Calculated properties

At the HSE06 level, V_O^× (site 1 of 3) in monoclinic KCrC4H4O10 (C2/m) (40-atom cell) shows an average outward movement of the atoms coordinating the defect site of -0.639 Å and a largest displacement of a host atom of 0.690 Å. At the r2SCAN level, Ru_Nb^× in hexagonal NbRuGe (P-6m2) (36-atom cell) shows an average outward movement of the atoms coordinating the defect site of -0.037 Å and a largest displacement of a host atom of 0.093 Å. According to HSE06+D3, a neutral Cd-on-Sn antisite (site 2 of 2) in MgCd3Sn2O6 (Pm) (24-atom cell) has an average outward movement of the atoms coordinating the defect site of 0.164 Å and a largest displacement of a host atom of 0.278 Å. According to r2SCAN, Bi_Tl^× (site 1 of 2) in monoclinic YTl2BiS4 (P2/m) (32-atom cell) has an average outward movement of the atoms coordinating the defect site of -0.137 Å and a largest displacement of a host atom of 0.188 Å. According to r2SCAN, Al_Sc^× (site 2 of 2) in monoclinic YSc3Al2N6 (C2/m) (36-atom cell) has an average outward movement of the atoms coordinating the defect site of -0.110 Å and a largest displacement of a host atom of 0.183 Å. According to r2SCAN, a neutral Ta vacancy in Ta2VPd9 (P4/mmm) (24-atom cell) (remark: not the ground state) has an average outward movement of the atoms coordinating the defect site of 0.012 Å and a largest displacement of a host atom of 0.239 Å. At the r2SCAN level, V_Pd^× (next to 4 Hf and 8 Pd) in monoclinic HfPd5Cu2 (C2/m) (32-atom cell) shows an average outward movement of the atoms coordinating the defect site of -0.040 Å and a largest displacement of a host atom of 0.057 Å. According to r²SCAN+rVV10, V_Ge^× (site 1 of 3) in monoclinic Ge3Sb2SeTe5 (Cm) (33-atom cell) has an average outward movement of the atoms coordinating the defect site of 0.011 Å and a largest displacement of a host atom of 0.133 Å. According to r2SCAN, a neutral N vacancy in Ca3GeN (Pm-3m) (35-atom cell) has an average outward movement of the atoms coordinating the defect site of 0.165 Å and a largest displacement of a host atom of 0.166 Å. According to r2SCAN, V_Ga^× in tetragonal ordered In0.5Ga0.5S (I4/mcm) (32-atom cell) has an average outward movement of the atoms coordinating the defect site of 0.182 Å and a largest displacement of a host atom of 0.231 Å. According to rVV10, Mn_S^× (next to 3 Mn) in rhombohedral Mn3PtS8 (R-3m) (24-atom cell) has an average outward movement of the atoms coordinating the defect site of 0.478 Å and a largest displacement of a host atom of 0.519 Å. According to r2SCAN, Zr_Ir^× in tetragonal Zr4IrGa (I422) (24-atom cell) has an average outward movement of the atoms coordinating the defect site of 0.087 Å and a largest displacement of a host atom of 0.094 Å. According to r2SCAN, v_O^× in trigonal BaVAsO6 (P312) (27-atom cell) has an average outward movement of the atoms coordinating the defect site of 0.271 Å and a largest displacement of a host atom of 0.478 Å. At the r2SCAN level, V_Nb^× in Dion–Jacobson layered perovskite CsBiNb2O7 (44-atom cell) shows an average outward movement of the atoms coordinating the defect site of -0.142 Å and a largest displacement of a host atom of 1.077 Å. At the r2SCAN level, V_Al^× in tetragonal BaZnAlSi2 (I-4m2) (25-atom cell) shows an average outward movement of the atoms coordinating the defect site of 0.133 Å and a largest displacement of a host atom of 0.213 Å. According to r2SCAN, a neutral Ru vacancy in Ru2BiO6 (P-31m) (27-atom cell) has an average outward movement of the atoms coordinating the defect site of 0.245 Å and a largest displacement of a host atom of 0.333 Å.